Calculated properties

HfFeSi (010) in Pnma, no. 62 (7.9 Å thick film) was studied in PBE (remark: doubtful: it includes the strain energy of another functional's geometry), where its surface energy γ equals 2.71 J m-2.
The (100) surface of PtNiGeSi in P21 (4.9 Å film) was studied in PET-OMat-S (machine-learned potential), where its surface energy γ equals 0.63 J m-2.
SnSiO4 (010) in Cmmm, no. 65 (13.0 Å thick film) was studied in PBEsol+D3 (remark: doubtful: it includes the strain energy of another functional's geometry), where its surface energy γ equals 1.50 J m-2.
The (100) surface of NiZnAs2Te2 in Pmn21 (8.7 Å film) was studied in PBE (remark: doubtful: it includes the strain energy of another functional's geometry), where its surface energy γ equals 0.15 J m-2.
W2Mo3 (100) in C2/m, no. 12 (6.4 Å thick film) was studied in PET-MAD-S 1.6 (machine-learned potential), where its surface energy γ equals 3.36 J m-2.
The (010) surface of OsSbSe in P21/c (9.5 Å film) was studied in SCAN (remark: doubtful: it includes the strain energy of another functional's geometry), where its surface energy γ equals 1.23 J m-2.
Cu2GaAlO4 (11-20) in P-3m1, no. 164 (5.9 Å thick film) was studied in PBE, where its surface energy γ equals 0.94 J m-2.
Within PBE+D3, the (0001) surface of hexagonal La2O3 in P-3m1 (6.2 Å film) is found to have a surface energy γ of 0.90 J m-2.
Within PBE, Al2GaAs3 (11-20) in P3m1, no. 156 (6.0 Å thick film) (remark: doubtful: it includes the strain energy of another functional's geometry) is found to have a surface energy γ of 0.71 J m-2.
Within PBEsol, HgAs2O6 (11-20) in P-31m, no. 162 (9.9 Å thick film) (remark: doubtful: it includes the strain energy of another functional's geometry) is found to have a surface energy γ of 0.78 J m-2.
rock-salt YBi (001) (15.6 Å thick film) was studied in PET-OMat-S (machine-learned potential), where its surface energy γ equals 0.47 J m-2.
HfMoN2 (11-20) in P-6m2, no. 187 (3.6 Å thick film) was studied in MACE-MPA-0 (machine-learned potential), where its surface energy γ equals 1.43 J m-2.
Within r2SCAN, rock-salt AgCl (001) in Fm-3m, no. 225 (13.6 Å thick film) is found to have a surface energy γ of 0.23 J m-2.
CuInO2 (11-20) in P3m1, no. 156 (5.1 Å thick film) was studied in MACE-MPA-0 (machine-learned potential), where its surface energy γ equals 0.60 J m-2.
In2SeS (100) in Pmn21, no. 31 (8.2 Å thick film) was studied in SCAN (remark: doubtful: it includes the strain energy of another functional's geometry), where its surface energy γ equals 0.51 J m-2.
Within PBEsol, HfTiCo2Sb2 (11-20) in R3m, no. 160 (6.3 Å thick film) is found to have a surface energy γ of 2.02 J m-2.
The (11-20) surface of HfTaNb2N4 in P3m1 (7.5 Å film) was studied in r2SCAN (remark: doubtful: it includes the strain energy of another functional's geometry), where its surface energy γ equals 2.67 J m-2.
Within PBEsol, In3GaN3As (11-20) in P3m1, no. 156 (7.1 Å thick film) is found to have a surface energy γ of 0.56 J m-2.
ZnIn2 (101) in I4/mcm, no. 140 (4.2 Å thick film) was studied in MACE-MPA-0 (machine-learned potential), where its surface energy γ equals 0.47 J m-2.
fluorite-type PtAl2 (111) in Fm-3m, no. 225 (10.2 Å thick film) was studied in PBEsol, where its surface energy γ equals 1.29 J m-2.
HfSiO4 (110) in I41/amd, no. 141 (4.6 Å thick film) was studied in LDA, where its surface energy γ equals 1.63 J m-2.
Within PET-OMat-S (machine-learned potential), the (001) surface of B20 CoSi in P213 (8.8 Å film) is found to have a surface energy γ of 1.89 J m-2.
TiP-type HfAs (11-20) (5.6 Å thick film) was studied in MACE-MPA-0 (machine-learned potential), where its surface energy γ equals 1.39 J m-2.
Within PET-MAD-S 1.6 (machine-learned potential), ZrTiO4 (001) in C2/m, no. 12 (12.9 Å thick film) is found to have a surface energy γ of 1.33 J m-2.
Within PBEsol, fcc Ti (110) (18.6 Å thick film) is found to have a surface energy γ of 2.06 J m-2. In experiments on Ti (P63/mmc), the mean surface energy is 1.7 J/m².
Within PET-OMat-S (machine-learned potential), RbAu4In2 (101) in I4/mcm, no. 140 (12.1 Å thick film) is found to have a surface energy γ of 0.39 J m-2.
ThCd2 (11-20) in P6/mmm, no. 191 (7.5 Å thick film) was studied in r2SCAN, where its surface energy γ equals 1.07 J m-2.
Within PBE, the (10-10) surface of wurtzite InN in P63mc (12.3 Å film) (remark: doubtful: it includes the strain energy of another functional's geometry) is found to have a surface energy γ of 1.29 J m-2.
Within EAM (force field), NiCu (11-20) in P-6m2, no. 187 (3.7 Å thick film) is found to have a surface energy γ of 1.88 J m-2.
AuCuSn2 (010) in Imm2, no. 44 (16.0 Å thick film) was studied in PBE, where its surface energy γ equals 0.91 J m-2.
Within MACE-MPA-0+D3(BJ) (machine-learned potential), wurtzite InSb (11-20) (4.7 Å thick film) is found to have a surface energy γ of 0.50 J m-2.
Within PBEsol, YSc2InN4 (100) in I-4m2, no. 119 (6.9 Å thick film) is found to have a surface energy γ of 1.09 J m-2.